Calculated properties

We ran vdW-DF3-opt1 on the (100) facet of NbRu5 (Cmmm) (slab thickness = 3.8 Å) (remark: doubtful: it includes the strain energy of another functional's geometry) and found that its γ_surf is 3.1 J/m2.
We ran r2SCAN+D3(BJ) on a 2D sheet of WMo2ReSe8 (Pm) (2 layers thick) and found that its cleavage energy is 0.5 J/m2.
When Mn4Al3Zn (I4/mmm) is calculated with DFT-HSE06, the calculated electronic band gap is 0.0 eV.
When Fe3O4 (I41/amd) is calculated with DFT-HSE06, the maximum spin magnetic moment on a single atom is 4.148 μ_B. In the lab, Fe3O4 (Fd-3m) shows an ordered moment of 3.7 μB (powder, for Fe, 298 K, B (octahedral) site, room temperature uncertain).
When YFeGe2 (R-3m) is calculated with N12 (remark: not the ground state), the mean density of states in a window of roughly ±0.4 eV centred on E_F is 0.833 states/eV per atom, the spin polarization around the Fermi energy is -31.24 % and the maximum spin magnetic moment on a single atom is 1.198 μ_B.
We ran rVV10 on TaPt2S2Se4 (Cm) and found that its mean density of states in a window of roughly ±0.4 eV centred on E_F is 0.390 states/eV per atom.
We ran SevenNet-l3i5 (machine-learned potential) on ZrTiAs2Te2 (Imm2) and found that its bulk elastic modulus is 72 GPa.
We ran r2SCAN+SOC on Ba2CuN2 (I4/mmm) and found that its E_form is -0.5 eV per atom.